Simulation summary

compound & symmetry & system & observed & functional & remark & result \\
\hline
AlB2-type tantalum diboride(11-20) surface & P6/mmm & 9.3 Å film & TaB2 (P6/mmm): work function = 4.06 eV (extrapolated to 0 K from linear high-temperature dependence) & DFT (PBEsol) & - & E_vac − EF 4.83 eV \\
F2MnS6 & C2/m & two-dimensional (2D) nanosheet, 2 layers & - & r²SCAN+D3(BJ) & not the ground state & EA 4.08 eV \\
Cu2Rb2S4Zr & P-1 & Ra_Rb defect, 1 in 6 & - & DFT (r2SCAN) & - & a 3.831 Å; cell length b 7.324 Å; cell parameter along the c axis 7.662 Å; mean dopant–neighbour distance over the 13 closest atoms 3.503 Å; per-atom volume change ΔV/V0 -0.428 % \\
CdHgMg2SeTe3 & Pm & - & - & PET-MAD-S 1.6 (machine-learned potential) & - & Hill-averaged shear modulus GH 12.68 GPa; E_VRH 34.30 GPa; highest zone-center phonon frequency of the computed cell 264.9 cm⁻¹; mixing energy relative to Mg2Cd2SeTe3 and Mg2Hg2SeTe3 in the Pm structure 0.142 meV atom⁻¹; Poisson's ratio (Voigt–Reuss–Hill average) 0.353; polycrystalline P-wave velocity 3.272 km/s \\
MoSTe & P-6m2 & Br_Te defect, 1 in 8 & - & PBEsol+DMFT & - & long-time d-shell moment in the paramagnet (maximum over sites) 0.117 Bohr magnetons; max. instantaneous d moment 1.777 Bohr magnetons \\
Au3CsS2 & P-3m1 & neutral V_Cs defect, 36-atom cell, from the pure elements & - & DFT (LDA) & doubtful: it includes the strain energy of another functional's geometry & E_f 3.74 eV \\
CGe4Sn5 & I-4 & - & - & WC & doubtful: it includes the strain energy of another functional's geometry & ΔEf 0.24 eV/atom \\
Ba2BiTaO6 & R-3 & Ni substituting for Ta, 1 in 4 & - & DFT (r2SCAN) & - & substitution energy E_sub 8.92 eV \\
CrCo5 & Cm & - & - & DFT (r2SCAN) & doubtful & net magnetization 0.92 μ_B/atom \\
AgF4Mg(001) surface & P21/c & 8.1 Å film & - & hybrid DFT (HSE06) & - & theoretical band gap 0.00 eV \\
ReS2Se6W3 & Pm & - & - & rVV10 & - & density of states within about 0.4 eV of the Fermi energy 0.214 states/eV per atom \\
Ca2Pt4ZnSi3 & P-4m2 & neutral Ca-on-Zn antisite, 40-atom cell, from the pure elements & - & DFT (PBEsol) & - & E_f 0.58 eV \\